Simulation summary

Task: estimate the DFT-r2SCAN result for Sm₂Cr₂C₃ (samarium chromium carbide) (C2/m, #12) (remark: 4f moments left out).
Answer: d ln μ/d ln V of the magnetic moment μ 5.44 and hydrostatic bulk modulus 144 GPa

Task: estimate the DFT-r2SCAN result for Th2Zn17-type Gd₂Fe₁₇.
Answer: d ln μ/d ln V of the magnetic moment μ 0.42 and hydrostatic bulk modulus 138 GPa

Q: What does DFT-r2SCAN give for SrFe₃Ge₂ (strontium iron germanide) (P6₃/mmc, #194)?
A: The d ln μ/d ln V of the magnetic moment μ is 0.71 and the hydrostatic bulk modulus is 81.2 GPa.

Q: What does DFT-r2SCAN give for cubic Laves phase HfZn₂?
A: The d ln μ/d ln V of the magnetic moment μ is 0.42 and the hydrostatic bulk modulus is 122 GPa.

Task: estimate the DFT-r2SCAN result for TiRhIn (P4/mmm).
Answer: d ln μ/d ln V of the magnetic moment μ 4.32 and hydrostatic bulk modulus 137 GPa

Q: What does DFT-r2SCAN give for BaCuMnSe₃ (barium copper manganese selenide) (P2₁/m, #11)?
A: The d ln μ/d ln V of the magnetic moment μ is 0.51 and the hydrostatic bulk modulus is 43.2 GPa.

Q: What does DFT-r2SCAN give for intermetallic Pt₂MnGa (I4/mmm, #139)?
A: The d ln μ/d ln V of the magnetic moment μ is 0.36 and the hydrostatic bulk modulus is 190 GPa.

Task: estimate the DFT-r2SCAN result for ScFe₂B₂C (I4/mmm, #139).
Answer: d ln μ/d ln V of the magnetic moment μ 1.44 and hydrostatic bulk modulus 177 GPa

Q: What does DFT-r2SCAN give for ZrPd3Zn2 (P4/mmm)?
A: The d ln μ/d ln V of the magnetic moment μ is 1.28 and the hydrostatic bulk modulus is 152 GPa.

Q: What does r2SCAN+rVV10 give for intermetallic BaCaPdAl (R3m, #160)?
A: The d ln μ/d ln V of the magnetic moment μ is -0.82 and the hydrostatic bulk modulus is 22.8 GPa.

Task: estimate the DFT-r2SCAN result for CaSc₃(BO₃)₄ (R32, #155).
Answer: d ln μ/d ln V of the magnetic moment μ 0.19 and hydrostatic bulk modulus 134 GPa

Task: estimate the DFT-r2SCAN result for intermetallic CoIr (Pmmn, #59).
Answer: d ln μ/d ln V of the magnetic moment μ 0.89 and hydrostatic bulk modulus 277 GPa

Q: What does DFT-r2SCAN give for GdFeSi (gadolinium iron silicide) (P4/nmm, #129)?
A: The d ln μ/d ln V of the magnetic moment μ is 0.26 and the hydrostatic bulk modulus is 86.4 GPa.

Task: estimate the DFT-r2SCAN result for intermetallic Y₃CoIn (P1̄, #2).
Answer: d ln μ/d ln V of the magnetic moment μ 1.77 and hydrostatic bulk modulus 53.5 GPa

Q: What does r2SCAN+rVV10 give for La₄AuTe₃ (lanthanum gold telluride) (Cmmm, #65)?
A: The d ln μ/d ln V of the magnetic moment μ is 5.87 and the hydrostatic bulk modulus is 58.2 GPa.

Task: estimate the DFT-r2SCAN result for FeCo4Ni8 (C2/m).
Answer: d ln μ/d ln V of the magnetic moment μ 0.52 and hydrostatic bulk modulus 215 GPa

Task: estimate the DFT-r2SCAN result for CoRuS₄ (cobalt ruthenium sulfide) (P2₁/c, #14).
Answer: d ln μ/d ln V of the magnetic moment μ 1.49 and hydrostatic bulk modulus 141 GPa

Task: estimate the DFT-r2SCAN result for Y3ZnAl3 (C2/m).
Answer: d ln μ/d ln V of the magnetic moment μ -0.12 and hydrostatic bulk modulus 69.7 GPa

Q: What does DFT-r2SCAN give for intermetallic La₃TiAl₈ (R3m, #160)?
A: The d ln μ/d ln V of the magnetic moment μ is 1.40 and the hydrostatic bulk modulus is 73.2 GPa.

Task: estimate the DFT-r2SCAN result for Y6MgZn (I4/mmm).
Answer: d ln μ/d ln V of the magnetic moment μ 0.29 and hydrostatic bulk modulus 43.6 GPa

Q: What does DFT-r2SCAN give for intermetallic FePdPtAu (P4mm, #99)?
A: The d ln μ/d ln V of the magnetic moment μ is 0.19 and the hydrostatic bulk modulus is 183 GPa.

Task: estimate the r2SCAN+rVV10 result for intermetallic BaSrNiRh (R3m, #160).
Answer: d ln μ/d ln V of the magnetic moment μ -2.89 and hydrostatic bulk modulus 20.1 GPa

Task: estimate the DFT-r2SCAN result for Ti₃Zn₃N (titanium zinc nitride) (Fd3̄m, #227).
Answer: d ln μ/d ln V of the magnetic moment μ 4.30 and hydrostatic bulk modulus 151 GPa

Task: estimate the DFT-r2SCAN result for intermetallic Ta₂Fe₃Ru (P6₃/mmc, #194).
Answer: d ln μ/d ln V of the magnetic moment μ 1.71 and hydrostatic bulk modulus 198 GPa